Computed values

Q: What does DFT (r2SCAN) give for Al substituting for Zn (site 1 of 2) in Pb2ZnO3 (space group P4mm) (1 in 4)?
A: The calculated gap between filled and empty levels is 0.000 eV.

Q: What does rev-vdW-DF2 give for Mo2SSeTe2 (space group P3m1)?
A: The calculated gap between filled and empty levels is 0.153 eV.